DFT results

| compound | space group | theory | surface energy by the RPA [J/m²] |
|---|---|---|---|
| TaNiPt | I4mm, #107 | RPA on RPBE's orbitals, for r2SCAN's lowest face | 2.29 |
| CoNiGaSnGe | P3m1, #156 | RPA on RPBE's orbitals, for r2SCAN's lowest face | 0.88 |
| K2NiF4-type Ca2GeO4 | - | RPA on RPBE's orbitals, for r2SCAN+rVV10's lowest face | 1.04 |
| Hf3CN | R3m | RPA on RPBE's orbitals, for r2SCAN's lowest face | 1.99 |
| LiTaAl2 | P4/mmm, #123 | RPA on RPBE's orbitals, for r2SCAN's lowest face | 1.08 |
| PtZnGe | F-43m, #216 | RPA on RPBE's orbitals, for r2SCAN+rVV10's lowest face | 1.13 |
| Ta4RhPt7 | C2, #5 | RPA on RPBE's orbitals, for r2SCAN's lowest face | 2.29 |
| ThH2S | Pmmn | RPA on RPBE's orbitals, for r2SCAN's lowest face | 0.92 |
| CaYSi2 | Amm2 | RPA on RPBE's orbitals, for r2SCAN's lowest face | 0.95 |
| NbS | P4/nmm, #129 | RPA on RPBE's orbitals, for r2SCAN+rVV10's lowest face | 0.49 |
| Ti3In2C2 | P-3m1, #164 | RPA on RPBE's orbitals, for r2SCAN's lowest face | 0.81 |
| ScNi | Cmcm | RPA on RPBE's orbitals, for r2SCAN's lowest face | 1.37 |
| LiRuAl2 | P4/mmm, #123 | RPA on RPBE's orbitals, for r2SCAN's lowest face | 1.06 |
| ordered Hf0.25Zr0.75N | Pm-3m, #221 | RPA on RPBE's orbitals, for r2SCAN's lowest face | 1.93 |
| AlB2-type ScB2 | - | RPA on RPBE's orbitals, for r2SCAN's lowest face | 2.60 |
| ZrTi2C3 | P-3m1 | RPA on RPBE's orbitals, for r2SCAN+rVV10's lowest face | 1.95 |
| Th2CSe | R-3m | RPA on RPBE's orbitals, for r2SCAN+rVV10's lowest face | 1.32 |
| Hf2BN | Cmcm, #63 | RPA on RPBE's orbitals, for r2SCAN's lowest face | 1.96 |
| Lu2RuAl | Amm2 | RPA on RPBE's orbitals, for r2SCAN's lowest face | 1.21 |
| Ti2BN | P6_3/mmc, #194 | RPA on RPBE's orbitals, for r2SCAN's lowest face | 2.69 |
| TaMo | Pm-3m, #221 | RPA on RPBE's orbitals, for r2SCAN's lowest face | 3.20 |
| SrHfP2 | R-3m, #166 | RPA on RPBE's orbitals, for r2SCAN's lowest face | 0.73 |
| AcSi2 | P6/mmm, #191 | RPA on RPBE's orbitals, for r2SCAN+rVV10's lowest face | 0.82 |
| Mo2N3 | P6_3/mmc, #194 | RPA on RPBE's orbitals, for r2SCAN+rVV10's lowest face | 1.32 |
| ordered Hf0.5Zr0.5C | R-3m, #166 | RPA on RPBE's orbitals, for r2SCAN's lowest face | 2.07 |
| Ni3Ga3Ge2 | R3m, #160 | RPA on RPBE's orbitals, for r2SCAN's lowest face | 1.25 |
| ZrNbSi | I4/mmm, #139 | RPA on RPBE's orbitals, for r2SCAN's lowest face | 2.15 |
| Ruddlesden-Popper Sr2ZrO4 | I4/mmm | RPA on RPBE's orbitals, for r2SCAN's lowest face | 0.97 |
| MgPtIn | F-43m, #216 | RPA on RPBE's orbitals, for r2SCAN's lowest face | 0.95 |
| PdAl | P2_13, #198 | RPA on RPBE's orbitals, for r2SCAN's lowest face | 1.74 |
| TaFeOsAl | F-43m, #216 | RPA on RPBE's orbitals, for r2SCAN's lowest face | 3.18 |
| CaPd2Ga2 | I4/mmm, #139 | RPA on RPBE's orbitals, for r2SCAN's lowest face | 1.16 |